Computed values

DFT-PBEsol run on Ti2NBr (P-6m2), under biaxial strain of +1% in the (0001) plane finished: lattice parameter a = 3.096 Å, lattice parameter c = 6.439 Å, density = 5.892 g/cm³, mean nearest-neighbour (NN) spacing = 2.304 Å, minimum first-shell distance around Br = 2.652 Å, maximum first-shell bond length around bromine = 2.652 Å
r2SCAN+D3(BJ) run on PI3 (R-3), at 2 GPa finished: lattice parameter a = 6.838 Å, lattice parameter c = 19.98 Å, density = 5.070 g/cm³, volume strain εV = -14.87 %; vs observed: PI3 (hexagonal, P63) at ambient pressure: density = 4.18 g/cm³ (X-ray density)